Simulation summary

Formula, System, Method, Remark, Result
amorphous SiO2 with 4.1 OH per nm², "reaction O-SiH(NMe2)2* + H2O → O-SiH(NMe2)(OH)* + HNMe2 (co-reactant's ligand exchange; following O-H* + SiH(NMe2)3 → O-SiH(NMe2)2* + HNMe2; the grafted Si is bonded to one O of the surface), 1.45 nm² cell", RPBE//r2SCAN+rVV10, not checked against measurements; one patch of a glass that a learned potential made; the by-product is still bonded, "reaction energy ΔE, separated reactants → adsorbed products (before desorption) -0.04 eV; E_des of the gaseous product -0.67 eV"
CH3N* → CH2N* + H* on the Al-terminated Al3Ta(110) surface, -, optB88-vdW//rev-vdW-DF2, not checked against measurements, "energy change of the surface reaction, each species adsorbed on its own 1.05 eV"
CHNH2(a) → CNH2(a) + H(a) on Al3Sc(111)-Al/Sc, -, RPBE//rev-vdW-DF2, not checked against measurements, "energy change of the surface reaction, each species adsorbed on its own 0.55 eV"
amorphous Si-O-C network in which 9% of the atoms are C and none are H (model stoichiometry Si42C10O64), "reaction Si-C + H2O → Si-OH + H-C of one molecule with one Si-C bond, at one 1.89 Å bond picked as typical, with the attacked Si bonded to 2 O and 2 C, and the leaving C to 4 Si at angles of 84°, 103° and 112° to the bond", r2SCAN+rVV10, this method missed its lab check on reaction energies; the glass is a bond-switching model, E(product) − E(empty glass) − E(free molecule) -0.29 eV
dissociation of adsorbed CH3 into adsorbed CH2 and H on Ni(111), -, RPBE//rev-vdW-DF2, not checked against measurements, "energy change of the surface reaction, each species adsorbed on its own 0.12 eV"
bare TiN(100), "reaction TiCl4 → TiCl3* + Cl* at a full inhibitor layer of acetylacetone (enol) (bound by Hacac → C5H7O2* + ½ H2; 3.4 per nm²), less one molecule per cell,, 1.78 nm² cell", rev-vdW-DF2//r2SCAN+rVV10, not checked against measurements, "reaction energy to the adsorbed products, relative to the separated reactants -2.83 eV"
reaction CH* → C* + H* on Ni-terminated δ-Ni2Si(100) (axes b < a < c), -, r2SCAN+rVV10//rev-vdW-DF2, not checked against measurements, "energy change of the surface reaction, each species adsorbed on its own 0.60 eV"
a-HfO2 with a surface OH coverage of 6.7 per nm², "reaction O-H* + RuCp2 → O-Ru(C5H5)* + CpH (RuCp2 = bis(cyclopentadienyl)ruthenium), 1.19 nm² cell", r2SCAN+rVV10, not checked against measurements; one patch of a glass that a learned potential made, "reaction energy to the adsorbed products, relative to the separated reactants 0.28 eV; energy of the separated products relative to the separated reactants 1.52 eV; overall reaction energy, separated reactants to separated products (annealed surface) 1.27 eV; product desorption energy 1.24 eV"
the reaction CH3F* → CH3* + F* on Ru(0001), -, RPBE//rev-vdW-DF2, not checked against measurements, "energy change of the surface reaction, each species adsorbed on its own -0.82 eV"
the reaction Ir(hfac)(CO)2* → Ir(CF3C(O)CC(CF3)O)(CO)2* + H* on Ir(211), hfac: hexafluoroacetylacetonate, rev-vdW-DF2, this method puts whole depositions too far uphill, "energy change of the surface reaction, each species adsorbed on its own -0.13 eV"
reaction Hf(N(CH3)2)* → Hf* + N(CH3)2* on Si-terminated HfSi(210) (axes b < c < a), -, r2SCAN+rVV10//rev-vdW-DF2, this method puts whole depositions too far uphill, "energy change of the surface reaction, each species adsorbed on its own 1.32 eV"
amorphous MoO3 with 4.1 OH per nm² (a model of molybdenum's native oxide), "reaction OH* + AcOH → OAc* + H2O (AcOH = acetic acid), 1.46 nm² cell", r2SCAN+rVV10, not checked against measurements; one patch of a glass that a learned potential made, "reaction energy to the adsorbed products, relative to the separated reactants -0.59 eV; energy of the separated products relative to the separated reactants 0.00 eV; product desorption energy 0.59 eV"
dissociation of adsorbed MoO2I2 into adsorbed MoOI2 and O on Mo(111), -, rev-vdW-DF2, this method puts whole depositions too far uphill; a bond is so stretched that an adsorbate may be little more than its pieces, "energy change of the surface reaction, each species adsorbed on its own 0.14 eV"
ligand dissociation step AlH2(acac)(ad) → AlH2(ad) + acac(ad) on the Al/Rh-terminated (110) face of RhAl, acac: acetylacetonate, rev-vdW-DF2, this method puts whole depositions too far uphill, "energy change of the surface reaction, each species adsorbed on its own 1.49 eV"
reaction of adsorbed cyclopentadienyl to give adsorbed CHCHCHCHCH on the (110) surface of tungsten, -, RPBE//rev-vdW-DF2, not checked against measurements, "energy change of the surface reaction, each species adsorbed on its own -0.61 eV"
amorphous WO3 with 4.1 OH per nm² (a model of tungsten's native oxide), "reaction [C2H3O2]* + Ru(EtCp)2 → EtCp* + [C2H3O2]Ru(EtCp) (Ru(EtCp)2 = bis(ethylcyclopentadienyl)ruthenium) at a full inhibitor layer of acetic acid (bound by AcOH + OH* → C2H3O2* + H2O; 3.4 per nm²), 1.46 nm² cell", rev-vdW-DF2//r2SCAN+rVV10, not checked against measurements; one patch of a glass that a learned potential made, energy of the separated products relative to the separated reactants 3.16 eV